When interstitial H in amorphous In-Ga-Mg oxide (In:Ga:Mg = 1:1:1) is calculated with DD-PBE0 + transition-state theory with r²SCAN prefactors (remark: a learned potential made the glass; the activation energy is too high, to judge by measurements on In-Ga-Zn oxides), the standard deviation over samples of the activation energy of the defect's diffusivity at charge +1, 100 to 400 °C is 0.34 eV.